DFT results

substitutional chlorine impurity (Cl_O) in amorphous In-Ga-Zn-O of composition In:Ga:Zn = 4:1:1, at an O site originally bonded to In at 2.11 Å, In at 2.11 Å, In at 2.11 Å, Fermi level at the conduction band minimum, against ½Cl2 and ½O2 by HSE06 (relaxed in HSE06) (remark: a learned potential made the glass; not checked against measurements; one site in one model; may include the glass's own relaxation) → energy of formation for charge state +1 1.99 eV, energy of formation for charge state -1 3.43 eV
adsorbed SiCl$_3$ on the silicon-terminated (210) surface of HfSi (indexed with b < c < a) by rev-vdW-DF2 (remark: this method missed its lab check) → E$_f$ [HCl(g)/SiH$_4$(g)/H$_2$(g) reference] -4.28 eV
V_O in a-In-Ga-Zn-O (In:Ga:Zn = 2:1:3), mean over 4 sites with 2 In + 1 Ga + 1 Zn around the O site, Fermi level at the conduction band minimum, against ½O2 by HSE06 (remark: a learned potential made the glass; not checked against measurements; some of its traps are shallow in r2SCAN, and may ionise in a larger cell) → energy of formation for charge state 0 3.62 eV
N on O's site in amorphous In-Ga-Zn oxide (In:Ga:Zn = 2:2:1), at an O site originally bonded to Ga at 1.84 Å, Zn at 2.02 Å, In at 2.09 Å, Fermi level at the conduction band minimum, against ½N2 and ½O2 by DD-PBE0 (remark: a learned potential made the glass; not checked against measurements, and a related check on crystals missed; one site in one model) → energy of formation for charge state +1 5.93 eV, energy of formation for charge state -1 3.86 eV
O_i near the a-HfO$_2$/a-InGaZnO$_4$ interface, 1.4 Å into the amorphous InGaZnO4 from interface 1, bonded to 1 O at charge +2, bonded to 1 Ga + 3 Zn at charge -2, Fermi level at the VBM of amorphous InGaZnO4, against O2 molecules by HISS (remark: one site in one model; not checked against measurements) → formation energy for a defect charge of +1 -0.98 eV
SiHCl(ads) on Cu(111) by rev-vdW-DF2 (remark: this method missed its lab check) → E$_f$ [SiH$_4$(g)/HCl(g)/H$_2$(g) reference] -1.10 eV
F_i in amorphous InGaZnO$_4$ generated with a cooling rate of 3 K/ps, at a site where it rests at charge -1 as a fluoride ion, with F bonded to Ga at 2.07 Å, In at 2.12 Å, Fermi level at the conduction band minimum, against ½F2 by HSE06 (remark: a learned potential made the glass; not checked against measurements; one site in one model) → energy of formation for charge state -1 -3.08 eV
amorphous indium zinc oxide (In:Zn = 1:1 in atomic ratio) with interstitial oxygen, at a site where it rests at charge 0 as a peroxide ion, with O bonded to Zn at 1.98 Å, Zn at 2.10 Å, In at 2.62 Å, and O bonded to Zn at 2.03 Å, In at 2.11 Å, Fermi level at the conduction band minimum, against ½O2 by DD-PBE0 (remark: a learned potential made the glass; not checked against measurements, and a related check on crystals missed; a single hole may be bound too weakly; one site in one model) → energy of formation for charge state -1 0.72 eV
interstitial fluorine in amorphous indium gallium zinc oxide (In:Ga:Zn = 3:1:2), at a site where it rests at charge -1 as a fluoride ion, with F bonded to In at 2.26 Å, In at 2.27 Å, In at 2.48 Å, Fermi level at the conduction band minimum, against ½F2 by HSE06 (remark: a learned potential made the glass; not checked against measurements; one site in one model; includes a lasting rearrangement of the glass) → energy of formation for charge state -1 -2.69 eV
CHCHCHCHCH(ads) on W(110) by r2SCAN+rVV10//rev-vdW-DF2 (remark: the same calculation in rev-vdW-DF2 missed its lab check) → E$_f$ (vs. CH$_4$(g), H$_2$(g)) 3.02 eV
interstitial oxygen in amorphous indium gallium zinc oxide (In:Ga:Zn = 1:2:1), at a site where it rests at charge 0 as a peroxide ion, with O bonded to Zn at 2.04 Å, Zn at 2.04 Å, Zn at 2.05 Å, and O bonded to Ga at 2.01 Å, In at 2.20 Å, Fermi level at the conduction band minimum, against ½O2 by DD-PBE0 (remark: a learned potential made the glass; not checked against measurements, and a related check on crystals missed; one site in one model; includes a lasting rearrangement of the glass) → energy of formation for charge state -2 -2.39 eV
Al(N(CH3)3) adsorbed on Ni(111) by rev-vdW-DF2 (remark: this method missed its lab check) → formation energy relative to Al(s), CH$_4$(g), NH$_3$(g) and H$_2$(g) 0.55 eV
NBN(ads) on Ru(0001) by r2SCAN+rVV10//rev-vdW-DF2 (remark: the same calculation in rev-vdW-DF2 missed its lab check) → E$_f$ [NH$_3$(g)/BH$_3$(g)/H$_2$(g) reference] -1.10 eV
AlHI on Al/Co-terminated CoAl(110) by r2SCAN+rVV10//rev-vdW-DF2 (remark: the same calculation in rev-vdW-DF2 missed its lab check; some starts fell apart, so it may be short-lived; the slab's lower magnetic state isn't used) → formation energy with respect to solid Al and gas-phase HI -3.47 eV
Si vacancy near the interface of HfO2/SiO2 on Si0.75Ge0.25(001) strained to Si, 1.7 Å into the Si0.75Ge0.25 from interface 1, the upper (001) face of Si0.75Ge0.25 against SiO2, at a site bonded to 1 Ge + 3 Si, Fermi level at the VBM of Si0.75Ge0.25, against Si by HISS (remark: one site in one model; a nearby site is lower; a lower state of another sort isn't counted; includes a wider rearrangement of the stack; not converged with the cell's size; an unsure charge correction; not checked against measurements) → formation energy for a defect charge of -4 4.98 eV
CHCHCHCHC adsorbed on Si-terminated C54-TiSi2(111) by rev-vdW-DF2 (remark: this method missed its lab check; the surface itself rearranges) → E$_f$ (vs. CH$_4$(g), H$_2$(g)) 5.62 eV
substitutional fluorine impurity (F_O) in amorphous In-Ga-Zn-O of composition In:Ga:Zn = 1:1:2, at an O site originally bonded to Zn at 1.92 Å, Zn at 1.95 Å, In at 2.11 Å, Fermi level at the conduction band minimum, against ½F2 and ½O2 by HSE06 (relaxed in HSE06) (remark: a learned potential made the glass; not checked against measurements; one site in one model) → energy of formation for charge state +1 -0.97 eV
CH3N(CH2)CH3 adsorbed on Ir(111) by optB88-vdW//rev-vdW-DF2 (remark: the same calculation in rev-vdW-DF2 missed its lab check) → E$_f$ [CH$_4$(g)/NH$_3$(g)/H$_2$(g) reference] 1.39 eV
CH$_3$C(CH)CH$_2$ on Al/Ir-terminated IrAl(110) by RPBE//rev-vdW-DF2 (remark: the same calculation in rev-vdW-DF2 missed its lab check) → E$_f$ (vs. CH$_4$(g), H$_2$(g)) 4.46 eV
CH$_3$CCH$_3$ on Si-terminated NiSi$_2$(111) by optB88-vdW//rev-vdW-DF2 (remark: the same calculation in rev-vdW-DF2 missed its lab check) → E$_f$ (vs. CH$_4$(g), H$_2$(g)) 2.31 eV
SiClI$_2$ adsorbed on the ScSi (010) face terminated by scandium and silicon (c axis shortest, b axis longest) by rev-vdW-DF2 (remark: this method missed its lab check; the program warned about an electronic state) → formation energy ΔE$_f$ with respect to gaseous HCl, SiH$_4$, HI and H$_2$ -4.99 eV
extra carbon atom in an interstitial position near the SiO$_2$/SiC(11-20) boundary (4H polytype), 0.9 Å into the 4H-SiC from interface 1, bonded to 1 C + 2 Si at charge +2, bonded to 1 C + 3 Si at charge -2, Fermi level at the VBM of 4H-SiC, against graphite by HISS (remark: one site in one model; not converged with the cell's size; not checked against measurements) → formation energy for a defect charge of -2 11.04 eV
cyclo[CH2CH2CH2CHCHCH] adsorbed on Al-terminated γ-TiAl(110) by optB88-vdW//rev-vdW-DF2 (remark: the same calculation in rev-vdW-DF2 missed its lab check) → E$_f$ (vs. CH$_4$(g), H$_2$(g)) 4.98 eV
AlH(acac) adsorbed on Al-terminated RuAl(100), acac: acetylacetonate by RPBE//rev-vdW-DF2 (remark: the same calculation in rev-vdW-DF2 missed its lab check) → formation energy relative to Al(s), CH$_4$(g), H$_2$O(g) and H$_2$(g) 4.12 eV